When the reaction O-H* + Hf(MeCp)2Me(OMe) → O-Hf(MeCp)2Me* + MeOH (Hf(MeCp)2Me(OMe) = methoxo(methyl)bis(methylcyclopentadienyl)hafnium) at a full inhibitor layer of acetic acid (bound by AcOH + OH* → C2H3O2* + H2O; 3.4 per nm²) on amorphous SiO2 with 4.1 OH/nm² (A = 1.45 nm², P = 10 Pa) is calculated with transition-state theory on rev-vdW-DF2//r²SCAN+rVV10 (remark: not checked against measurements; a spectator ligand has slipped on or left its metal; from a constrained structure, not a true saddle; one patch of a glass that a learned potential made; the slab has a lower form; with estimated vibrations), the log10 of the rate constant from the adsorbed state in s⁻¹ at 250 °C is -9.9.
We ran transition-state theory on optB88-vdW//r²SCAN+rVV10 on the reaction Mo(MeCp)(CO)2(NO) → Mo(MeCp)(CO)(NO)* + CO (Mo(MeCp)(CO)2(NO) = dicarbonyl(methylcyclopentadienyl)(nitrosyl)molybdenum) at a full inhibitor layer of acetic acid (bound by AcOH + NH2* → C2H3O2* + NH3; 4.3 per nm²) on a-Si3N4 with 4.3 NH2/nm² and 4.3 NH/nm² (A = 1.16 nm², P = 10 Pa) (remark: not checked against measurements; an unconfirmed saddle; its edge-sharing tetrahedra may be unusually reactive; one patch of a glass that a learned potential made; the slab has a lower form; with estimated vibrations) and found that its log10 of the rate constant from the adsorbed state in s⁻¹ at 250 °C is -13.3.
When the reaction Mo(CO)6 → Mo(CO)5* + CO at a full inhibitor layer of methanesulfonic acid (bound by MeSO3H + OH* → CH3SO3* + H2O; 3.6 per nm²), less one molecule per cell, on amorphous Al2O3 with 7.2 OH/nm² (A = 1.11 nm², P = 10 Pa) is calculated with transition-state theory on optB88-vdW//r²SCAN+rVV10 (remark: not checked against measurements; from a constrained structure, not a true saddle; one patch of a glass that a learned potential made; the slab has a lower form; with estimated vibrations), the log10 of the rate constant from the adsorbed state in s⁻¹ at 250 °C is -3.9.